First-principles data

compound & space group & case & method & remark & result & experimental value \\
\hline
indium monoselenide & - & 2D form & DFT (PBE) & - & calculated largest gap near E$_F$ 1.608 eV; calculated electronic gap between occupied and empty levels 1.608 eV & - \\
Cd3HgMgSe5 & Cm & - & r2SCAN meta-GGA & - & crystal density 5.587 g/cc; ⟨d$_{NN}$⟩ 2.622 angstrom; lattice parameter along the a axis 7.475 angstrom; lattice constant b 21.60 angstrom; lattice parameter c 7.476 angstrom; lattice parameter β (conventional cell) 109.5 degrees & - \\
GeC$_5$(11$\bar{2}$0) surface & P3m1, No. 156 & slab thickness = 6.9 Å & r2SCAN meta-GGA & - & ⟨d$_{NN}$⟩ 1.555 angstrom; z$_{max}$ − z$_{min}$ of the slab's atomic positions 6.715 angstrom; shortest interatomic distance 1.374 angstrom & - \\
Ni$_2$H(11$\bar{2}$0) surface & R$\bar{3}$m, No. 166 & slab thickness = 5.1 Å & DFT (PBE) & - & z$_{max}$ − z$_{min}$ of the slab's atomic positions 3.849 angstrom; shortest interatomic distance 1.715 angstrom & - \\
YSc$_2$AlN$_4$(11$\bar{2}$0) surface & R3m, No. 160 & slab thickness = 4.8 Å & DFT (PBE) & - & surface formation energy 2.18 J/m^2 & - \\
WGeSi(010) surface & Cm, No. 8 & slab thickness = 6.9 Å & DFT (PBEsol) & - & density of states N(E) averaged over approximately E$_F$ ± 0.2 eV 0.672 states/eV per atom & - \\
InSbSTe2 & R3m & sheet, 2 layers & PBE+D3(BJ) & - & cleavage energy E$_{cl}$ 0.47 J/m^2 & - \\
Na$_6$AuCuO$_4$ & Cmmm, No. 65 & - & WC & - & electron band mass 0.96 mₑ & - \\
TaReS4 & Pm & - & r2SCAN+rVV10 & - & directionally averaged hole effective mass (harmonic mean) 0.728 mₑ & - \\
HfZr$_3$O$_8$ & I$\bar{4}$2m, No. 121 & neutral interstitial O, vs. pure elements, 24 atoms/cell & revPBE & doubtful: it includes the strain energy of another functional's geometry & energy of formation 2.85 eV & - \\
Nb2W2Se5Te3 & P3m1 & I substituting for Te (site 1 of 3), 1 in 9 & PBE+D3(BJ) & - & substitution energy 0.48 eV & - \\
MgHgS2 & R3m & neutral Hg vacancy, 28-atom cell, from the pure elements & PET-OMat-S (machine-learned potential) & - & energy of formation 2.69 eV & - \\
2H-aluminium phosphide & - & - & DFT-LDA & doubtful: it includes the strain energy of another functional's geometry & E$_f$ -0.62 eV atom⁻¹ & AlP (cubic, F-43m): formation enthalpy = -164.4 kJ/mol (298 K) \\
Cd$_2$Zn$_3$S$_5$ & Cm, No. 8 & B atom occupying a Zn lattice site (site 2 of 3), 1 in every 9 substituted & DFT (PBEsol) & - & lattice parameter along the a axis 6.705 angstrom; lattice constant b 3.869 angstrom; lattice parameter c 16.26 angstrom; ⟨d⟩ from the doped site to its 4 NNs 1.995 angstrom; relative change in mean atomic volume -1.815 % & - \\
MoN & Amm2 & W substituting for Mo, under -3% of biaxial strain in the (10-10) plane, 25% W & DFT (PBEsol) & - & density of states N(E) averaged over approximately E$_F$ ± 0.4 eV 0.510 states/eV per atom & - \\
GaAlSb2 & P3m1 & (11-20) surface, 4.4 Å film & r2SCAN meta-GGA & - & electron affinity χ 3.78 eV & - \\
Zn$_5$S$_3$Te$_2$ & C2, No. 5 & - & r2SCAN meta-GGA & - & directionally averaged hole effective mass (harmonic mean) 0.376 mₑ & - \\
TiZrPTe2 & C2/m & - & PBE+D3(BJ) & - & E$_f$ -1.03 eV atom⁻¹ & - \\
Ta$_2$W$_2$GeSi$_7$ & Cm, No. 8 & - & rSCAN & - & density of states N(E) averaged over approximately E$_F$ ± 0.4 eV 0.223 states/eV per atom & - \\
KHg$_2$ & - & (110) slab, ~9 Å thick & DFT-LDA & doubtful & density of states N(E) averaged over approximately E$_F$ ± 0.2 eV 0.384 states/eV per atom & - \\
YScN$_2$ & - & (100) slab, roughly 8 Å in thickness, a {110} face of the cubic parent, outermost yttrium substituted with lanthanum & HSE06 hybrid DFT & - & calculated minimum vertical band gap 0.433 eV & - \\
scandium(III) chloride & R$\bar{3}$, No. 148 & Zr atom occupying a Sc lattice site, x_Zr = 25% & DFT-LDA & - & net spin magnetization integrated over the cell 1 μ_B; largest local magnetic moment (spin contribution) 0.628 μ_B & - \\
GaAlAsSb(11$\bar{2}$0) surface & R3m, No. 160 & slab thickness = 6.3 Å & DFT-LDA & - & IP 5.04 eV & - \\
Ag5HgSn2 & Pm & Pb substituting for Ag (site 5 of 5), 20% Pb & r2SCAN meta-GGA & - & lattice parameter along the a axis 6.690 angstrom; lattice constant b 4.529 angstrom; lattice parameter c 5.910 angstrom; ⟨d⟩ from the doped site to its 12 NNs 3.292 angstrom; relative change in mean atomic volume 13.17 % & - \\
ZrTaC$_2$(11$\bar{2}$0) surface & R$\bar{3}$m, No. 166 & slab thickness = 4.8 Å & DFT-LDA & - & density of states N(E) averaged over approximately E$_F$ ± 0.2 eV 0.514 states/eV per atom & - \\
LiScS$_2$ & R$\bar{3}$m, No. 166 & - & PBE0 & - & calculated largest gap near E$_F$ 3.233 eV; calculated electronic gap between occupied and empty levels 3.233 eV & - \\
tetragonal germania(101) surface & - & slab thickness = 4.8 Å & HSE06@PBE & - & electron affinity χ 4.19 eV & - \\
CdCrSe$_2$(11$\bar{2}$0) surface & R3m, No. 160 & slab thickness = 4.2 Å & WC & - & largest local magnetic moment (spin contribution) 3.950 μ_B & - \\
HfZrSnS$_6$ & P3m1, No. 156 & Bi atom occupying a Zr lattice site, 1 in every 4 substituted & HSE06 hybrid DFT & doubtful: the moment doesn't fit the electron count, so bands are partly filled on this k-mesh & calculated largest gap near E$_F$ 1.119 eV; calculated electronic gap between occupied and empty levels 0.000 eV; net spin magnetization integrated over the cell 0.502 μ_B; largest local magnetic moment (spin contribution) 0.043 μ_B & - \\
Ge3N4 & I-43d & Hf substituting for Ge, 1 in 12 & RPBE & - & calculated largest gap near E$_F$ 1.727 eV; calculated electronic gap between occupied and empty levels 1.727 eV & - \\
TaNbMo$_3$(11$\bar{2}$0) surface & R3m, No. 160 & slab thickness = 6.8 Å & DFT (PBE) & - & ⟨d$_{NN}$⟩ 2.692 angstrom; z$_{max}$ − z$_{min}$ of the slab's atomic positions 4.538 angstrom; shortest interatomic distance 2.646 angstrom & - \\
LiCuH$_2$(110) surface & I$\bar{4}$2d, No. 122 & slab thickness = 4.5 Å & DFT (PBE) & - & calculated band gap 1.67 eV & - \\